Calculated properties

Q: What does r²SCAN+rVV10 give for ThRuTe (#129) (remark: the magnetic order is undecided)?
A: The largest atomic moment is 0.91 μB, the magnetisation is 0.13 T, the size of the spin polarisation at Fermi level is 44 % and the lead of parallel spins over the best other order is 0.0 meV per magnetic atom.